Simulation summary

| crystal | symmetry | system | experiment | method | remark | result |
|---|---|---|---|---|---|---|
| SeO2 | P42/mbc | - | refractive index = 1.76 (at 589 nm) | evGW0@r²SCAN | - | optical absorption threshold at 10 per micron 6.062 eV; R(589 nm) 10.46 %; index of refraction n for 589 nm light 1.956; imaginary part of the refractive index at 589 nm 0.000; index of refraction n for 193 nm light 2.929; imaginary part of the refractive index at 193 nm 0.511 |
| Y2Pt4MgGa | P-3m1 | - | - | HSE06 | - | average DOS within approximately ±0.2 eV of the Fermi level 0.354 states/eV per atom |
| KTlPb2Br6 | R3 | - | - | sX-LDA | - | optical absorption threshold at 10 per micron 3.409 eV; R(589 nm) 14.49 %; index of refraction n for 589 nm light 2.230; imaginary part of the refractive index at 589 nm 0.000; index of refraction n for 193 nm light 1.435; imaginary part of the refractive index at 193 nm 1.406 |
| BeCu2PbS4 | I-42m | - | - | SevenNet-0 (machine-learned potential) | - | volume 19.4 Å³ per atom |
| Mn3Ge | Pm-3m | +1.5% uniaxial strain along [001] | unstrained Mn3Ge (D0_22, I4/mmm): saturation moment per atom = 0.23 μB (298 K, composition Mn3.4Ge) | LDA | - | magnetic moment per atom 1.18 Bohr magnetons per atom |
| MoIrNi | P21/m | - | - | HSE06 | - | average DOS within approximately ±0.2 eV of the Fermi level 0.551 states/eV per atom |
| Hf2Ni3CuAl2 | P3m1 | - | - | PBEsol | - | formation energy per atom -0.59 eV/atom |
| Pt4ZrSTe9 | Cm | - | - | r²SCAN | - | average DOS within approximately ±0.4 eV of the Fermi level 0.242 states/eV per atom |
| Al6Se5S | P3m1 | 2 GPa | - | rev-vdW-DF2 | - | electron effective mass 0.39 m0 |
| Mn3Au4In | I4/mmm | - | - | MACE-MPA-0 (machine-learned potential) | not the ground state | lowest zone-center optical phonon frequency (negative if imaginary) 44.46 cm-1 |
| Ti2SSe3 | P2/m | - | - | r²SCAN+rVV10 | - | calculated electronic band gap 0.00 eV |
| B2PAs | P3m1 | - | - | PBEsol | - | lowest zone-center optical phonon frequency (negative if imaginary) 169.3 cm-1; average high-frequency dielectric constant 9.497; static refractive index n(0) averaged over directions 3.082; signed birefringence (nε − nω) 0.111 |
| In3AsSb2 | Cm | +0.8% strain applied along the [010] axis | - | PBEsol | - | volume 25.3 Å³ per atom |
| Pd4AuCuSn2 | Pmmm | -1.5% biaxial strain in the (001) plane | - | r²SCAN | - | volume 16.0 Å³ per atom |
| Ti4MnSe8 | C2/m | - | - | PBEsol+DMFT | - | maximum dynamically screened moment of a d shell in the paramagnetic state 3.689 μ_B; instantaneous d-shell moment (maximum over sites) 3.832 μ_B |
| CsNiRhCl6 | P-31m | sheared by +4.5% between the [11-20] and [1-100] axes | - | PBEsol | - | magnetic moment per atom 0.19 Bohr magnetons per atom |
| CaGaF5 | Immm | - | - | PBEsol | - | electron effective mass 0.59 m0 |
| TiTeSe | P-3m1 | - | - | MACE-MPA-0 (machine-learned potential) | doubtful: it includes the strain energy of another functional's geometry | formation energy per atom -0.93 eV/atom |
| Zn2Cd2S2SeTe | Amm2 | - | - | PET-OMat-S (machine-learned potential) | without LO-TO splitting | highest optical phonon frequency at Γ 253 cm-1 |
| MgHfBi | P4/nmm | - | - | HSE06 | - | average DOS within approximately ±0.2 eV of the Fermi level 0.205 states/eV per atom |
| Li2Se2BiPS2 | Pm | - | - | WC | doubtful: it includes the strain energy of another functional's geometry | formation energy per atom -0.67 eV/atom |
| MgHgZnS3 | Imm2 | - | - | LDA | - | formation energy per atom -0.91 eV/atom |
| Zr6TiV3Ag2 | Cmmm | - | - | SevenNet-l3i5 (machine-learned potential) | - | energy relative to the I4mm ordering -0.418 meV per atom |
| CdHgSSe | P3m1 | -0.8% biaxial strain parallel to (0001) | - | r²SCAN | - | lowest zone-center optical phonon frequency (negative if imaginary) 26.09 cm-1 |